First-principles data

* ordered Sn0.25Si0.75 (space group I-42d, No. 122): r2SCAN hole mass (harmonic mean over directions) 0.215 m_e
* GaTeSiAs, 2D sheet: r2SCAN+D3(BJ) (remark: doubtful) electron affinity 4.1 eV
* ordered HgSe0.5S0.5 (space group P-4m2, No. 115), 1:1 superlattice: Stillinger-Weber (force field) bulk modulus 59 GPa
* AgGaSe2 (space group P-4m2): HSE06 bulk modulus 55 GPa; vs expt.: AgGaSe2 (chalcopyrite, I-42d): bulk modulus 65 GPa
* VGeO2 (space group R-3m): BEEF-vdW (remark: doubtful: it includes the strain energy of another functional's geometry) formation energy -1.6 eV/atom
* VSi2 (space group I4/mmm, No. 139): LDA+SOC density of states within about 0.4 eV of the Fermi level 0.431 states/eV per atom
* Sr4CaCdN2Bi2 (space group P4/mmm, No. 123), 2:2 superlattice: PET-MAD-S 1.6 (machine-learned potential) formation energy -1.0 eV/atom
* Pd3CuAgSb (space group Pmma, No. 51), 2:2 superlattice: PBEsol bulk modulus 158 GPa
* L12 PtCo3: r2SCAN density of states within about 0.4 eV of the Fermi level 0.869 states/eV per atom, spin polarisation near the Fermi level -72.04 %, largest spin moment on one atom 2.042 μB
* HfNbSe2Te2 (space group P3m1): rVV10 density of states within about 0.4 eV of the Fermi level 0.484 states/eV per atom, shear modulus (Hill average) 22.01 GPa, Young's modulus (Hill average) 54.43 GPa, elastic constant C11 91.41 GPa, elastic constant C12 19.97 GPa, elastic constant C13 14.27 GPa
* Cr2As (space group Fm-3m): PBEsol (remark: not the ground state) net magnetic moment 1.3 μB/atom
* ordered ScHf0.5Zr0.5N2 (space group P4/mmm, No. 123), 2:2 superlattice: r2SCAN computed band gap 0.0 eV
* BaLi2O2 (space group I41/amd, No. 141): PBEsol volume 16 Å³/atom
* Ba2FeRuO6 (space group Fm-3m): LDA net magnetic moment 0.6 μB/atom
* MgSnSi2O6, 2D sheet, parallel-stacked bilayer, Sn on top of Si: MACE-MPA-0+D3(BJ) (machine-learned potential) binding energy of the two layers 0.340 J/m²
* KNaIn2As2 (space group Cm), 1 + 1 superlattice: HSE06 density 4.164 g/cm³, mean distance to the nearest neighbour 2.873 Å, lattice constant a 10.88 Å, lattice constant b 4.288 Å, lattice constant c 7.679 Å, β of the conventional cell 100.6 °